compound, space group, method, remark, mixing enthalpy with respect to C2/m Ba2LaTaO6 and C2/m Sr2LaTaO6 [meV atom⁻¹]
BaSrLaTaO6, Cm, r2SCAN+D3(BJ), doubtful: the cell and its end members may not have kept one structure, 5.639